{"formula": "I-Si(100) surface (2×1, 1 I on each dimer atom)", "case": "etch step (*Si)2(*SiI)SiI + MeOH(g) → (*Si)2(*SiI)Si(OCH3) + HI(g) (MeOH replacing I), in-plane cell area of 1.18 nm²", "xc": "r2SCAN+rVV10", "remark": "includes the strain of a crowded layer; its k-points omit Γ, so the gap may be too wide", "highest occupied orbital energy of the initial slab on the absolute vacuum scale [eV]": -5.53, "vacuum-referenced lowest unoccupied eigenvalue of the slab prior to the step [eV]": -4.13}
{"formula": "H-Ge(100) surface (2×1, 1 H on each dimer atom)", "case": "etch step (*Ge)2(*GeH)GeI + HI(g) → (*Ge)2GeI2 + *GeH2 (HI breaking the Ge-Ge dimer bond), in-plane cell area of 1.28 nm²", "xc": "r2SCAN+rVV10", "remark": "its k-points omit Γ, so the gap may be too wide", "highest occupied orbital energy of the initial slab on the absolute vacuum scale [eV]": -5.19, "vacuum-referenced lowest unoccupied eigenvalue of the slab prior to the step [eV]": -3.80, "position of the slab's highest occupied electronic level after the step and loss of any gaseous product (vacuum level set to zero) [eV]": -5.18, "lowest unoccupied energy level of the slab relative to vacuum after the reaction step and removal of any gaseous product [eV]": -3.69}